vacuum-separated HfO₂ (111) slab containing 6 cation planes and constructed from the non-centrosymmetric orthorhombic structure (space group Pca2_1), polar c axis, 1×2 supercell, 2 OH⁻ adsorbed on the positive surface and as many H⁺ on the negative surface per 90 Å² cell
functional: one-shot HSE06 on r²SCAN+rVV10 orbitals and geometries
remark: not checked against measurements; sensitive to the arrangement of H; the k-mesh can miss a band edge
ionization energy at the positive polar face: 7.26 eV
ionization energy (IE) at the face with negative polarization charge: 6.89 eV
electron affinity (EA) on the face with positive polarisation charge: 1.51 eV
P− surface electron affinity: 1.14 eV
theoretical bandgap energy (counting any surface states): 5.8 eV

a free-standing (101) film of 5 cation layers cut from monoclinic (P21/c) Hf0.5Zr0.5O2, Hf and Zr in alternate planes, bare
functional: one-shot HSE06 on r²SCAN+rVV10 orbitals and geometries
remark: not checked against measurements; the k-mesh can miss a band edge
ionisation potential referenced to the higher of the two faces' vacuum levels: 8.06 eV
E_vac − E_VBM at the surface with the lower E_vac: 7.36 eV
electron affinity χ on the side with the higher vacuum level: 2.42 eV
depth of the conduction band minimum below the lower of the two surface vacuum levels: 1.72 eV
theoretical bandgap energy (counting any surface states): 5.6 eV

freestanding corundum-type Al₂O₃ (α phase, R-3c) nanosheet with (0001) faces and a thickness of 8 cation layers, 1 adsorbed HF per face per 20 Å² surface unit cell, indices based on a 4.8 × 4.8 × 13.0 Å unit cell
functional: one-shot HSE06 on r²SCAN+rVV10 orbitals and geometries
remark: not checked against measurements; sensitive to the arrangement of H; the k-mesh can miss a band edge
ionization energy averaged over both surfaces: 10.39 eV
average electron affinity (EA) of the top and bottom surfaces: 2.98 eV
theoretical bandgap energy (counting any surface states): 7.4 eV

freestanding (001)-oriented monoclinic ZrO₂ (P21/c) thin film with a thickness of 6 cation layers, surface peroxide formed by adding 1 O to each face of the 27 Å² cell
functional: one-shot HSE06 on r²SCAN+rVV10 orbitals and geometries
remark: not checked against measurements; the k-mesh can miss a band edge
ionization energy averaged over both surfaces: 7.89 eV
average electron affinity (EA) of the top and bottom surfaces: 2.74 eV
theoretical bandgap energy (counting any surface states): 5.2 eV

I41/amd TiO₂ (anatase) as a freestanding (101) slab 4 cation layers thick, without adsorbed species
functional: r²SCAN+rVV10
remark: the same calculation in HSE06 missed its lab check; the k-mesh can miss a band edge
ionization energy from the bulk VBM averaged over both surfaces: 7.74 eV

6-cation-layer free-standing (10-10) slab of hexagonal wurtzite GaN (P63mc), 2×1 in-plane cell, uptake of 5 H₂O per face per 33 Å²
functional: one-shot HSE06 on r²SCAN+rVV10 orbitals and geometries
remark: this method missed its lab check; some molecules are loosely bound and turn easily; sensitive to the arrangement of H; the k-mesh can miss a band edge
ionization energy from the bulk VBM averaged over both surfaces: 7.51 eV

free-standing (101)-cut membrane of rutile-structured GeO₂ (P42/mnm) comprising 2 cationic layers, without adsorbed species
functional: HSE06 on r²SCAN+rVV10 geometries
remark: not checked against measurements; the film left that phase as it relaxed, and what it became depends on the search; the k-mesh can miss a band edge
ionization energy averaged over both surfaces: 9.43 eV
average electron affinity (EA) of the top and bottom surfaces: 4.17 eV
theoretical bandgap energy (counting any surface states): 5.3 eV

freestanding MgO thin film with (100) surfaces and 5 cation layers derived from the Fm-3m rocksalt structure, without adsorbed species
functional: one-shot HSE06 on r²SCAN+rVV10 orbitals and geometries
remark: not checked against measurements; the k-mesh can miss a band edge
ionization energy averaged over both surfaces: 6.26 eV
average electron affinity (EA) of the top and bottom surfaces: 1.19 eV
theoretical bandgap energy (counting any surface states): 5.1 eV